Relaxed structures from a DFT study of AlI2 adsorbed on Al-terminated Ni2Al3(10-11)

They can include metastable forms and reference structures, such as a clean host or a free molecule. Learned potentials proposed many of the starting structures, and made any amorphous part.

A slab (Al61I2Ni30), relaxed in rev-vdW-DF2 with the first 50 atoms held:
93
Lattice="11.7163 0 0 -5.5533 10.3166 0 0 0 25" pbc="T T F"
Al 5.361 1.13 6
Al 1.908 3.193 6
Al -1.546 5.256 6
Al 6.716 7.32 6
Al 3.262 9.383 6
Al 2.685 0.572 6.107
Al 8.154 1.882 6.054
Al -0.769 2.635 6.107
Al 4.7 3.946 6.054
Al 7.493 4.698 6.107
Al 1.246 6.009 6.054
Al 4.039 6.762 6.107
Al -2.208 8.072 6.054
Al 0.585 8.825 6.107
Al 6.055 10.136 6.054
Ni 9.837 0.777 7.418
Ni 6.383 2.841 7.418
Ni 2.929 4.904 7.418
Ni -0.524 6.967 7.418
Ni -3.978 9.031 7.418
Ni 7.162 0.221 7.528
Ni 3.708 2.284 7.528
Ni 0.254 4.348 7.528
Ni -3.2 6.411 7.528
Ni 5.063 8.474 7.528
Al 2.598 0.427 8.839
Al -0.856 2.49 8.839
Al 7.407 4.553 8.839
Al 3.953 6.617 8.839
Al 0.499 8.68 8.839
Al 5.391 1.179 8.892
Al 8.184 1.932 8.946
Al 1.937 3.243 8.892
Al 4.73 3.995 8.946
Al -1.517 5.306 8.892
Al 1.276 6.059 8.946
Al 6.746 7.369 8.892
Al -2.178 8.122 8.946
Al 3.292 9.433 8.892
Al 6.085 10.185 8.946
Ni 7.074 0.074 10.257
Ni 3.62 2.138 10.257
Ni 0.166 4.201 10.257
Ni -3.287 6.264 10.257
Ni 4.975 8.328 10.257
Ni 0.945 1.582 10.366
Ni 9.207 3.645 10.366
Ni 5.753 5.708 10.366
Ni 2.299 7.771 10.366
Ni -1.155 9.835 10.366
Al 8.119 1.794 11.647
Al 4.651 3.864 11.643
Al 1.187 5.941 11.647
Al 2.618 0.472 11.737
Al -0.841 2.504 11.717
Al 7.431 4.587 11.723
Al 3.964 6.646 11.713
Al 6.767 7.422 11.738
Al -2.284 7.969 11.711
Al 0.521 8.704 11.721
Al 6.009 10.038 11.683
Al 5.426 1.222 11.754
Al 1.956 3.297 11.76
Al -1.483 5.342 11.77
Al 3.316 9.476 11.773
Ni -1.243 9.675 13.11
Ni 0.841 1.41 13.204
Ni 9.099 3.461 13.195
Ni 5.649 5.52 13.189
Ni 2.188 7.586 13.219
Ni -3.924 9.119 13.217
Ni 9.929 0.844 13.308
Ni 6.446 2.921 13.258
Ni 2.974 5.017 13.265
Ni -0.52 7.08 13.295
Al 5.341 1.112 14.44
Al 8.003 1.594 14.418
Al 4.535 3.676 14.414
Al 1.032 5.724 14.411
Al 6.813 7.296 14.4
Al 2.715 0.597 14.549
Al -0.721 2.749 14.462
Al 1.916 3.182 14.45
Al 7.494 4.714 14.503
Al -1.665 5.326 14.46
Al 4.133 6.853 14.46
Al 0.606 8.89 14.492
Al 3.295 9.35 14.467
Al 6.003 9.937 14.621
Al -2.263 8.067 14.752
Al -2.634 9.64 16.824
I -5.342 10.031 17.373
I -1.295 10.184 18.902

A slab (Al61I2Ni30), relaxed in rev-vdW-DF2 with the first 50 atoms held:
93
Lattice="11.7163 0 0 -5.5533 10.3166 0 0 0 25" pbc="T T F"
Al 5.361 1.13 6
Al 1.908 3.193 6
Al -1.546 5.256 6
Al 6.716 7.32 6
Al 3.262 9.383 6
Al 2.685 0.572 6.107
Al 8.154 1.882 6.054
Al -0.769 2.635 6.107
Al 4.7 3.946 6.054
Al 7.493 4.698 6.107
Al 1.246 6.009 6.054
Al 4.039 6.762 6.107
Al -2.208 8.072 6.054
Al 0.585 8.825 6.107
Al 6.055 10.136 6.054
Ni 9.837 0.777 7.418
Ni 6.383 2.841 7.418
Ni 2.929 4.904 7.418
Ni -0.524 6.967 7.418
Ni -3.978 9.031 7.418
Ni 7.162 0.221 7.528
Ni 3.708 2.284 7.528
Ni 0.254 4.348 7.528
Ni -3.2 6.411 7.528
Ni 5.063 8.474 7.528
Al 2.598 0.427 8.839
Al -0.856 2.49 8.839
Al 7.407 4.553 8.839
Al 3.953 6.617 8.839
Al 0.499 8.68 8.839
Al 5.391 1.179 8.892
Al 8.184 1.932 8.946
Al 1.937 3.243 8.892
Al 4.73 3.995 8.946
Al -1.517 5.306 8.892
Al 1.276 6.059 8.946
Al 6.746 7.369 8.892
Al -2.178 8.122 8.946
Al 3.292 9.433 8.892
Al 6.085 10.185 8.946
Ni 7.074 0.074 10.257
Ni 3.62 2.138 10.257
Ni 0.166 4.201 10.257
Ni -3.287 6.264 10.257
Ni 4.975 8.328 10.257
Ni 0.945 1.582 10.366
Ni 9.207 3.645 10.366
Ni 5.753 5.708 10.366
Ni 2.299 7.771 10.366
Ni -1.155 9.835 10.366
Al 8.119 1.791 11.639
Al 4.646 3.853 11.636
Al 1.191 5.917 11.636
Al -2.272 7.998 11.639
Al 2.62 0.442 11.708
Al -0.853 2.516 11.708
Al 7.414 4.565 11.703
Al 3.966 6.638 11.709
Al 0.506 8.693 11.703
Al 5.997 10.039 11.658
Al 5.423 1.218 11.764
Al 1.957 3.276 11.757
Al -1.498 5.352 11.764
Al 6.77 7.399 11.809
Al 3.306 9.468 11.81
Ni 0.855 1.432 13.138
Ni 9.082 3.477 13.201
Ni 2.954 4.944 13.206
Ni 5.624 5.524 13.184
Ni 2.199 7.571 13.185
Ni -1.243 9.646 13.2
Ni 9.905 0.854 13.257
Ni 6.447 2.913 13.27
Ni -0.491 7.057 13.269
Ni -3.942 9.127 13.257
Al 8.013 1.587 14.415
Al 4.537 3.666 14.415
Al 1.077 5.732 14.415
Al -2.402 7.808 14.415
Al 2.725 0.623 14.471
Al 5.363 1.105 14.461
Al -0.743 2.695 14.471
Al 1.891 3.166 14.478
Al 7.509 4.793 14.457
Al -1.569 5.246 14.461
Al 3.955 6.621 14.527
Al 0.661 8.884 14.457
Al 6.027 10.088 14.543
Al 6.643 7.34 14.566
Al 3.312 9.329 14.567
Al 4.964 8.313 16.344
I 3.704 6.196 17.438
I 0.042 0.068 17.466

A slab (Al61I2Ni30), relaxed in rev-vdW-DF2 with the first 50 atoms held:
93
Lattice="11.7163 0 0 -5.5533 10.3166 0 0 0 25" pbc="T T F"
Al 5.361 1.13 6
Al 1.908 3.193 6
Al -1.546 5.256 6
Al 6.716 7.32 6
Al 3.262 9.383 6
Al 2.685 0.572 6.107
Al 8.154 1.882 6.054
Al -0.769 2.635 6.107
Al 4.7 3.946 6.054
Al 7.493 4.698 6.107
Al 1.246 6.009 6.054
Al 4.039 6.762 6.107
Al -2.208 8.072 6.054
Al 0.585 8.825 6.107
Al 6.055 10.136 6.054
Ni 9.837 0.777 7.418
Ni 6.383 2.841 7.418
Ni 2.929 4.904 7.418
Ni -0.524 6.967 7.418
Ni -3.978 9.031 7.418
Ni 7.162 0.221 7.528
Ni 3.708 2.284 7.528
Ni 0.254 4.348 7.528
Ni -3.2 6.411 7.528
Ni 5.063 8.474 7.528
Al 2.598 0.427 8.839
Al -0.856 2.49 8.839
Al 7.407 4.553 8.839
Al 3.953 6.617 8.839
Al 0.499 8.68 8.839
Al 5.391 1.179 8.892
Al 8.184 1.932 8.946
Al 1.937 3.243 8.892
Al 4.73 3.995 8.946
Al -1.517 5.306 8.892
Al 1.276 6.059 8.946
Al 6.746 7.369 8.892
Al -2.178 8.122 8.946
Al 3.292 9.433 8.892
Al 6.085 10.185 8.946
Ni 7.074 0.074 10.257
Ni 3.62 2.138 10.257
Ni 0.166 4.201 10.257
Ni -3.287 6.264 10.257
Ni 4.975 8.328 10.257
Ni 0.945 1.582 10.366
Ni 9.207 3.645 10.366
Ni 5.753 5.708 10.366
Ni 2.299 7.771 10.366
Ni -1.155 9.835 10.366
Al 4.664 3.855 11.634
Al 1.191 5.927 11.64
Al 6.002 10.063 11.642
Al 2.606 0.442 11.704
Al 8.093 1.779 11.674
Al -0.842 2.507 11.709
Al 3.963 6.633 11.694
Al -2.253 7.982 11.651
Al 0.518 8.712 11.726
Al 5.403 1.216 11.764
Al 1.967 3.283 11.77
Al 7.429 4.606 11.754
Al -1.498 5.334 11.812
Al 6.761 7.425 11.766
Al 3.329 9.468 11.757
Ni 9.092 3.472 13.14
Ni 0.831 1.397 13.219
Ni 5.622 5.528 13.172
Ni 2.205 7.597 13.175
Ni -1.265 9.64 13.212
Ni 9.867 0.865 13.262
Ni 6.451 2.88 13.261
Ni 3 4.991 13.253
Ni -0.467 7.043 13.255
Ni -3.921 9.138 13.258
Al 2.765 0.683 14.447
Al 5.459 1.053 14.45
Al 4.533 3.622 14.396
Al 1.12 5.769 14.416
Al 4.108 6.881 14.435
Al -2.365 7.787 14.442
Al 3.167 9.428 14.443
Al 5.85 9.811 14.395
Al -0.772 2.688 14.467
Al 1.859 3.21 14.464
Al 6.762 7.268 14.467
Al 0.591 8.806 14.513
Al 8.108 1.771 14.634
Al 7.396 4.663 14.569
Al -1.521 5.22 14.568
Al 8.747 4.911 16.707
I 8.685 2.157 17.325
I -3.064 6.343 18.788

A slab (Al61I2Ni30), relaxed in rev-vdW-DF2 with the first 50 atoms held:
93
Lattice="11.7163 0 0 -5.5533 10.3166 0 0 0 25" pbc="T T F"
Al 5.361 1.13 6
Al 1.908 3.193 6
Al -1.546 5.256 6
Al 6.716 7.32 6
Al 3.262 9.383 6
Al 2.685 0.572 6.107
Al 8.154 1.882 6.054
Al -0.769 2.635 6.107
Al 4.7 3.946 6.054
Al 7.493 4.698 6.107
Al 1.246 6.009 6.054
Al 4.039 6.762 6.107
Al -2.208 8.072 6.054
Al 0.585 8.825 6.107
Al 6.055 10.136 6.054
Ni 9.837 0.777 7.418
Ni 6.383 2.841 7.418
Ni 2.929 4.904 7.418
Ni -0.524 6.967 7.418
Ni -3.978 9.031 7.418
Ni 7.162 0.221 7.528
Ni 3.708 2.284 7.528
Ni 0.254 4.348 7.528
Ni -3.2 6.411 7.528
Ni 5.063 8.474 7.528
Al 2.598 0.427 8.839
Al -0.856 2.49 8.839
Al 7.407 4.553 8.839
Al 3.953 6.617 8.839
Al 0.499 8.68 8.839
Al 5.391 1.179 8.892
Al 8.184 1.932 8.946
Al 1.937 3.243 8.892
Al 4.73 3.995 8.946
Al -1.517 5.306 8.892
Al 1.276 6.059 8.946
Al 6.746 7.369 8.892
Al -2.178 8.122 8.946
Al 3.292 9.433 8.892
Al 6.085 10.185 8.946
Ni 7.074 0.074 10.257
Ni 3.62 2.138 10.257
Ni 0.166 4.201 10.257
Ni -3.287 6.264 10.257
Ni 4.975 8.328 10.257
Ni 0.945 1.582 10.366
Ni 9.207 3.645 10.366
Ni 5.753 5.708 10.366
Ni 2.299 7.771 10.366
Ni -1.155 9.835 10.366
Al 4.655 3.87 11.633
Al -2.246 7.985 11.645
Al 5.999 10.054 11.643
Al 2.607 0.437 11.701
Al 8.088 1.797 11.657
Al -0.828 2.526 11.716
Al 1.98 3.278 11.736
Al 7.408 4.584 11.707
Al 1.19 5.908 11.668
Al 3.972 6.64 11.716
Al 0.523 8.722 11.744
Al 5.399 1.228 11.8
Al -1.5 5.344 11.768
Al 6.776 7.408 11.774
Al 3.321 9.476 11.766
Ni 2.198 7.59 13.145
Ni 9.887 0.881 13.206
Ni 0.849 1.396 13.183
Ni 6.438 2.959 13.236
Ni 9.104 3.468 13.176
Ni 2.968 4.979 13.201
Ni 5.617 5.543 13.235
Ni -1.26 9.64 13.2
Ni -0.467 6.997 13.288
Ni -3.939 9.119 13.28
Al 2.753 0.671 14.44
Al 1.843 3.216 14.407
Al 4.512 3.646 14.387
Al -2.402 7.743 14.405
Al 5.856 9.896 14.423
Al 5.405 1.105 14.54
Al 8.052 1.727 14.512
Al -0.767 2.608 14.512
Al 7.547 4.788 14.46
Al -1.468 5.172 14.474
Al 6.634 7.333 14.469
Al 3.199 9.408 14.47
Al 1.212 5.838 14.595
Al 3.984 6.776 14.568
Al 0.531 8.715 14.566
Al 1.463 10.309 16.327
I 2.656 6.236 17.002
I 8.393 2.029 17.398
